Simulation summary

crystal & symmetry & system & theory & remark & result \\
\hline
LuPd$_2$Si$_2$ & I4/mmm, tetragonal & r2SCAN-relaxed structure & r²SCAN + SOC & - & average Fermi velocity 7.00 ×10⁵ m/s \\
Si$_2$N$_2$O & Cmc2$_1$, orthorhombic & V$_{N}$ center, charge +2, spin 1/2, about C1 symmetry, nucleus: Si with 1 O at 1.67 Å and 3 N at 1.71 to 1.72 Å, 5.17 Å from the atom with the most spin & DD-PBE0 on HSE06 geometries & this charge is never the stable one & local spin population from Voronoi analysis 0.004 electrons \\